Relaxed structures from a DFT study of the reaction Cu(iPr-amd)* → Cu(CH3CH(CH2)NC(CH3)NCH(CH3)CH3)* + H* on Al-terminated θ-CuAl2(001) precovered with 2.7 CH3CH(CH2)CH3 per nm²

They can include metastable forms and reference structures, such as a clean host or a free molecule. Learned potentials proposed many of the starting structures, and made any amorphous part.

A slab (Al80C20Cu30H45), relaxed in rev-vdW-DF2 with the first 60 atoms held:
175
Lattice="13.5152 0 0 0 13.5152 0 0 0 25" pbc="T T F"
Al 2.275 0.068 6
Al 5.474 0.428 6
Al 13.447 2.275 6
Al 3.131 2.635 6
Al 7.681 2.771 6
Al 10.88 3.131 6
Al 5.338 4.978 6
Al 8.537 5.338 6
Al 13.087 5.474 6
Al 2.771 5.834 6
Al 10.744 7.681 6
Al 0.428 8.041 6
Al 4.978 8.177 6
Al 8.177 8.537 6
Al 2.635 10.384 6
Al 5.834 10.744 6
Al 10.384 10.88 6
Al 0.068 11.24 6
Al 8.041 13.087 6
Al 11.24 13.447 6
Cu 0 0 7.218
Cu 9.461 1.352 7.218
Cu 5.406 2.703 7.218
Cu 1.352 4.055 7.218
Cu 10.812 5.406 7.218
Cu 6.758 6.758 7.218
Cu 2.703 8.109 7.218
Cu 12.164 9.461 7.218
Cu 8.109 10.812 7.218
Cu 4.055 12.164 7.218
Al 3.987 0.924 8.435
Al 7.186 1.284 8.435
Al 11.736 1.419 8.435
Al 1.419 1.779 8.435
Al 9.393 3.627 8.435
Al 12.591 3.987 8.435
Al 3.627 4.122 8.435
Al 6.826 4.482 8.435
Al 1.284 6.33 8.435
Al 4.482 6.69 8.435
Al 9.033 6.826 8.435
Al 12.232 7.186 8.435
Al 6.69 9.033 8.435
Al 9.889 9.393 8.435
Al 0.924 9.529 8.435
Al 4.122 9.889 8.435
Al 12.096 11.736 8.435
Al 1.779 12.096 8.435
Al 6.33 12.232 8.435
Al 9.529 12.591 8.435
Cu 0 0 9.653
Cu 9.461 1.352 9.653
Cu 5.406 2.703 9.653
Cu 1.352 4.055 9.653
Cu 10.812 5.406 9.653
Cu 6.758 6.758 9.653
Cu 2.703 8.109 9.653
Cu 12.164 9.461 9.653
Cu 8.109 10.812 9.653
Cu 4.055 12.164 9.653
Al 2.289 0.079 10.789
Al 3.123 2.601 10.773
Al 7.683 2.797 10.789
Al 8.518 5.321 10.771
Al 13.073 5.431 10.823
Al 2.848 5.798 10.774
Al 10.653 7.703 10.753
Al 0.428 7.988 10.786
Al 4.999 8.166 10.811
Al 5.833 10.706 10.785
Al 10.391 10.944 10.77
Al 0.134 11.238 10.78
Al 7.97 13.119 10.759
Al 11.263 13.501 10.833
Al 5.404 0.45 10.912
Al 13.416 2.276 10.905
Al 10.915 3.128 10.902
Al 5.414 4.945 10.94
Al 8.089 8.537 10.921
Al 2.677 10.382 10.859
Cu 13.513 0.022 12.135
Cu 9.514 1.386 12.145
Cu 1.296 4.023 12.141
Cu 10.82 5.392 12.101
Cu 2.722 8.129 12.124
Cu 12.185 9.466 12.087
Cu 8.102 10.768 12.123
Cu 4.077 12.159 12.146
Cu 5.391 2.681 12.158
Cu 6.745 6.742 12.203
Al 1.693 1.687 13.005
Al 9.143 3.738 12.989
Al 1.31 6.363 13.043
Al 12.264 7.23 13.007
Al 9.914 9.308 13.035
Al 4.401 9.797 13.024
Al 12.038 11.698 13.006
Al 6.394 12.272 13.029
Al 9.489 12.56 13.029
Al 7.218 1.259 13.057
Al 3.581 4.112 13.07
Al 4.427 6.625 13.09
Al 9.054 6.808 13.067
Al 0.96 9.62 13.069
Al 1.804 12.111 13.101
Al 11.569 0.867 13.509
Al 12.743 4.529 13.472
Al 4.224 0.796 13.57
Al 6.59 4.504 13.565
Al 6.938 8.968 13.582
C 12.28 4.482 15.425
H 8.873 10.509 15.443
C 11.777 0.764 15.511
H 9.359 2.14 15.481
H 1.479 3.867 15.54
C 6.194 4.317 15.54
H 11.392 5.142 15.462
H 6.564 11.55 15.533
H 1.887 0.014 15.591
C 4.598 0.704 15.555
H 5.105 4.152 15.638
C 7.387 8.929 15.556
H 12.483 13.433 15.614
H 5.52 1.292 15.719
H 11.914 3.484 15.714
H 8.67 5.602 15.682
H 7.992 8.023 15.718
H 6.672 3.365 15.85
H 4.849 13.178 15.83
H 9.919 13.211 15.8
H 12.309 1.636 15.927
H 3.082 2.164 16.056
H 0.201 5.946 16.103
H 6.313 6.409 16.056
H 6.434 8.763 16.097
C 8.112 10.139 16.167
C 10.507 0.478 16.33
C 13.329 4.962 16.438
C 7.14 11.287 16.439
C 3.485 1.222 16.48
C 9.617 1.714 16.466
C 0.996 3.996 16.523
C 6.633 5.441 16.488
C 2.333 0.221 16.581
C 8.154 5.471 16.651
H 7.656 12.199 16.779
H 0.66 3 16.86
H 8.674 1.476 16.985
H 10.13 2.501 17.044
H 2.693 12.776 16.99
H 8.512 4.519 17.078
H 1.526 0.59 17.233
H 1.761 4.349 17.233
H 9.611 8.974 17.245
H 6.406 10.997 17.211
H 8.476 6.286 17.318
C 8.862 9.755 17.448
H 11.448 12.505 17.628
C 10.861 13.433 17.713
H 4.832 2.295 17.823
C 12.693 5.159 17.82
H 4.863 5.312 17.765
H 11.858 5.876 17.775
C 4.03 1.544 17.877
C 5.96 5.312 17.86
H 9.382 10.621 17.887
H 12.294 4.203 18.199
H 8.16 9.361 18.201
H 4.445 0.637 18.346
H 11.463 0.647 18.279
H 6.255 4.369 18.349
H 9.955 13.214 18.301
H 3.239 1.936 18.538
H 6.246 6.142 18.526
H 13.427 5.533 18.551
